First-principles data

FePd5Zn2 (No. 55) / r²SCAN / partial DOS of Fe 3d states at E_F per eV and Fe atom 0.96 / partial DOS of Pd 4d states at E_F per eV and Pd atom 0.20 / partial DOS of Zn 3d states at E_F per eV and Zn atom 0.007